m-hafnium(IV) oxide, Sn replacing Hf neighboring C replacing O; HSE06 (remark: the host may rearrange around C_O–Sn_Hf(+6); C_O–Sn_Hf(+6) may not be converged; shallow levels aren't counted); max. stable charge state: 6 e